Computed values

compound  symmetry  system  functional  longitudinal elastic modulus (AMSET input) [GPa]
TiFeCoAl  F-43m  temperature: 300, bands: hse06, carriers: electrons, doping: 19  strained cells' stresses (r²SCAN)  406
Ag2SiTe3  Cc, #9  temperature: 600, bands: hse06, carriers: holes, doping: 19  strained cells' stresses (r²SCAN)  61
Cu4WO5  I-4, #82  temperature: 600, bands: hse06, carriers: holes, doping: 19  strained cells' stresses (r²SCAN+U)  37
ordered Cs0.5Na0.5SnSb  P3m1, #156  temperature: 600, bands: hse06, carriers: electrons, doping: 19  strained cells' stresses (r²SCAN+rVV10)  46
Ag2BeGeTe4  I-4, #82  temperature: 300, bands: hse06, carriers: electrons, doping: 19  strained cells' stresses (r²SCAN+rVV10)  77
α-arsenic(III) telluride  -  temperature: 600, bands: hse06, carriers: electrons, doping: 19  strained cells' stresses (r²SCAN+rVV10)  51
TlCuZrS3  Cmcm, #63  temperature: 900, bands: hse06, carriers: electrons, doping: 19  strained cells' stresses (r²SCAN)  82
Sr4Cu2O7  P2_1/c, #14  -  strained cells' stresses (r²SCAN+U)  184